Computed values

With DD-r2SCAN, we obtain for Fe at the Ga position adjacent to a vacant Ga site in α-gallium mononitride (total magnetic moment 2 μB for q = 0 and 3 μB for q = -1) (remark: the spin is unsure; may be a broken-symmetry spin state; such values missed their lab check) an E<sub>em</sub> for electron capture at q = 0 (vertical, if radiative) of 1.49 eV, a vertical photoionisation energy for electron release from charge state -1 of 2.51 eV, a vertical emission energy for radiative capture of a hole by the defect in charge state -1 of 1.18 eV and a vertical optical ionization energy, hole to the valence band, initial charge state 0 of 2.20 eV.

With HSE06 ΔSCF on r2SCAN+rVV10 geometries, we obtain for an O atom (in HO2; bonded to O, and to Sn of the surface; accepting an H bond from O) of the adsorbed product of the step OH* + H2O2 → OOH* + H2O on hydroxylated rutile SnO<sub>2</sub>(110) with 4.7 terminal and 4.7 bridging OH per nm² (surface coverage 0.78 nm⁻²) (remark: its lab check passed, but had no case like this; the product may have lower forms) an O 1s core-level binding energy (CLBE, from the surface's pre-adsorption vacuum level, aligned to one measured peak) of 537.37 eV and a ΔBE(O 1s) vs. the substrate peak of 1.34 eV.

Calculations on the aqueous oxidation of the Si-Ge bond of SiH(OH)2-GeH3 (a cluster model of SiGe) by H2O2 with HCl (3 further explicit waters, etchant at 1 mol/L, its parts already together, multistep oxidation) with r2SCAN-D4/SMD//B3LYP-D4 (remark: this method missed its lab check) yield a ΔG of the reactant complex vs. separated reactants (25 °C) of 12.2 kJ mol⁻¹, a relative Gibbs energy of TS1 (Si-O bond forming and H transfer, 25 °C, separated reactants taken as zero) of 43.2 kJ mol⁻¹, a free energy of intermediate 1 (adduct) at 25 °C with respect to the separated reactants of 46.4 kJ mol⁻¹, a ΔG(separated reactants → TS2) at 25 °C (H transfer) of 43.6 kJ mol⁻¹, a free energy of intermediate 2 (an adduct) with respect to the isolated reactants at 25 °C of 44.2 kJ mol⁻¹ and a relative free energy of the third TS with respect to the separated reactants, Ge-O forms, Si-Ge breaks, O-O breaks and H transfers, 25 °C of 43.9 kJ mol⁻¹.

With HSE06, we obtain for Zn at the Bi position in rhombohedral dibismuth tritelluride a nearest-neighbour distance d<sub>NN</sub> of Zn (neighbour: Te), charge -1 of 2.61 Å and a Zn displacement from the ideal lattice site, charge state -1 of 1.19 Å.